First-principles data

r²SCAN run on Zn5Al2S8 (space group I-4m2) finished: crystal density = 3.52 g/cm³, energy above the convex hull of competing phases = 28 meV atom⁻¹, cohesive energy of the solid = 3.60 eV/atom
r2SCAN+rVV10 run on KNaNdNbO5 (space group P4/nmm) finished: crystal density = 4.71 g/cm³, energy above the convex hull of competing phases = -17 meV atom⁻¹